Computed values

formula, system, theory, remark, result
interstitial H near the SiO2/GaN(1-100) interface, "on the a-SiO2 side, 0.1 Å from interface 1, bonds to N: 1 at charge +1, 1 at charge -1", hybrid DFT (HSE06), "one site in one model; the H stays a proton, with its electrons on the stack's own atoms", "net spin moment (charge state -1) 0.00 μB; length of the H atom's shortest bond, to N (charge state -1) 1.013 Å; intrinsic atomic orbital (IAO) charge of the H atom (charge state -1) 0.30 e"
"interfacial In dangling bond backed by two P and one O, with Cl added, in HfO2 on In-terminated InP(001)", "within InP at 1.0 Å from interface 2, formed by HfO2 and the lower InP(001) surface ending in a cation plane", hybrid DFT (HSE06), one site in one model; the passivant also bonds to other atoms, "net spin moment (charge state +2) 0.00 μB; length of the Cl atom's shortest bond, to In (charge state +2) 2.755 Å; intrinsic atomic orbital (IAO) charge of the Cl atom (charge state +2) -0.34 e"
one H atom on suspended graphene containing a double vacancy with its 4 rim C atoms replaced by O, at the landing position, rev-vdW-DF2 on r²SCAN+rVV10 geometries, -, net spin moment 0.00 μB
missing N atom near the interface of an Al2SiO5 film on GaN(0001), "in GaN, 0.8 Å from interface 2 (GaN (000-1), N face, against Al2SiO5), 3 Ga + 1 Si neighbours", hybrid DFT (HSE06), one site in one model, "net spin moment (charge state -1) 0.00 μB; shortest distance across the vacancy, Si-Ga (charge state -1) 2.69 Å"
near-interface Sn_Ga plus F in an a-HfO2/a-InGaZnO4 stack, "1.1 Å deep in a-InGaZnO4, measured from interface 1", hybrid DFT (HSE06), one site in one model, "net spin moment (charge state +1) 1 μB; largest Hirshfeld spin of one atom, on O (charge state +1) 0.55 μB"
V_O–S complex near the Al2O3/GaN(0001) interface, "0.8 Å into amorphous Al2O3 from interface 1 (Ga face, (0001), of GaN)", hybrid DFT (HSE06), one site in one model, "net spin moment (charge state +2) 0.00 μB; length of the S atom's shortest bond, to O (charge state +2) 1.584 Å; intrinsic atomic orbital (IAO) charge of the S atom (charge state +2) 0.45 e"
O vacancy near the interfaces of HfO2 over SiO2 on Si(001), "a-HfO2, 0.9 Å from interface 3 = 2nd SiO2/HfO2 interface, 2×Hf, 1×Si bonded", hybrid DFT (HSE06), one site in one model, "net spin moment (charge state 0) 0.00 μB; shortest distance across the vacancy, Si-Hf (charge state 0) 3.13 Å"
N on O's site near the interface of amorphous HfO2 on amorphous In3GaZn2O8, "0.5 Å into the amorphous HfO2 from interface 1, at a site bonded to 2 Hf + 1 In + 1 Zn", hybrid DFT (HSE06), one site in one model, "net spin moment (charge state +5) 0.00 μB; length of the N atom's shortest bond, to O (charge state +5) 1.223 Å; intrinsic atomic orbital (IAO) charge of the N atom (charge state +5) 0.34 e"
near-interface C_O plus F in an a-Al2O3/a-InGaZnO4 stack, "1.2 Å deep in a-InGaZnO4, measured from interface 1", hybrid DFT (HSE06), one site in one model, "net spin moment (charge state +4) 1 μB; largest Hirshfeld spin of one atom, on C (charge state +4) 0.49 μB"
V_O–F complex near the a-HfO2/a-SiO2 interface, "2.0 Å deep in a-HfO2, measured from interface 1", hybrid DFT (HSE06), one site in one model, "net spin moment (charge state +1) 0.00 μB; length of the F atom's shortest bond, to Hf (charge state +1) 2.220 Å; intrinsic atomic orbital (IAO) charge of the F atom (charge state +1) -0.49 e"
a Ge dangling bond (backed by three Ge) near the interface of SiO2 on Ge(001), 1.0 Å into the Ge from interface 2, hybrid DFT (HSE06), one site in one model, "net spin moment (charge state +1) 0.00 μB; length of the Ge atom's shortest bond, to Ge (charge state +1) 2.407 Å; intrinsic atomic orbital (IAO) charge of the Ge atom (charge state +1) 0.25 e"
regular As-As bond with added NH near the interface of Al2O3 on As-terminated In0.5Ga0.5As(001), "at a depth of 1.2 Å in In0.5Ga0.5As, measured from interface 1 between its upper As-terminated (001) face and Al2O3", hybrid DFT (HSE06), one site in one model, net spin moment (charge state 0) 0.00 μB